Computed values

We ran DFT-LDA on Ba2 O6 Ti1 Zr1 (Fm-3m, cubic) (remark: doubtful: it includes the strain energy of another functional's geometry) and found that its total energy with respect to the P4/mmm structure is -13.71 meV atom⁻¹.

We ran PBE+U on Bi1 Na1 O6 Ti2 (C2/m, monoclinic) (remark: doubtful: it includes the strain energy of another functional's geometry) and found that its total energy with respect to the P4/mmm structure is 33.96 meV atom⁻¹.

We ran WC on Bi1 Pb1 (P-6m2, hexagonal) (remark: doubtful: it includes the strain energy of another functional's geometry) and found that its total energy with respect to the P4/mmm structure is -3.53 meV atom⁻¹.

When O6 Pb2 Sn1 Ti1 (P4mm, tetragonal) is calculated with SCAN (remark: doubtful: it includes the strain energy of another functional's geometry), the total energy with respect to the P4/mmm structure is -30.99 meV atom⁻¹.

We ran DFT (PBE) on Bi1 Na1 S2 (I4_1/amd, tetragonal) (remark: doubtful: it includes the strain energy of another functional's geometry) and found that its total energy with respect to the P4/mmm structure is -71.55 meV atom⁻¹.

When O6 Pb2 Ti1 Zr1 (R3m, rhombohedral) is calculated with MACE-MPA-0 (machine-learned potential), the total energy with respect to the P4/mmm structure is -43.67 meV atom⁻¹.

When β′-AgZn (Pm-3m) is calculated with DFT (PBE) (remark: doubtful: it includes the strain energy of another functional's geometry), the total energy with respect to the P4/mmm structure is 0.41 meV atom⁻¹.

We ran TPSS on Hf1 O6 Pb2 Ti1 (P4/mmm, tetragonal) (starting symmetry: Pmmm) and found that its total energy with respect to the P4/mmm structure is 0.00 meV atom⁻¹.

When NiCu (P-6m2) is calculated with PET-OMat-S (machine-learned potential), the total energy with respect to the P4/mmm structure is -15.04 meV atom⁻¹.

When TaRu (R-3m) is calculated with PET-OMAD-S (machine-learned potential), the total energy with respect to the P4/mmm structure is 245.7 meV atom⁻¹.

We ran DFT (PBE) on Sr2ZrHfO6 (P4mm) and found that its total energy with respect to the P4/mmm structure is -1.08 meV atom⁻¹.

We ran SevenNet-0 (machine-learned potential) on Ca1 O6 Pb1 Zr2 (P4mm, tetragonal) and found that its total energy with respect to the P4/mmm structure is -52.93 meV atom⁻¹.